Calculated properties

InGaZnO₄ (amorphous, low density, 5.53 g/cm³), Zn atom (bonded to 4 O; to 3 O without the defect; 2.27 Å from the defect) at interstitial H (charge -1; as a hydroxyl; nearest metals Zn at 2.3 Å, Zn at 2.4 Å, Ga at 3.0 Å, In at 3.0 Å and Zn at 3.0 Å) by LAK on r²SCAN geometries (remark: such values missed their lab check; a learned potential made the glass; metals trap two of the electrons, and in HSE06 such forms are almost never as stable as charge +1; includes a lasting rearrangement of the glass) => ⁶⁷Zn quadrupolar coupling constant C_Q -13.1 MHz